TeS2(011) (P212121) / r2SCAN+D4 / E_surf: 0.13 J m-2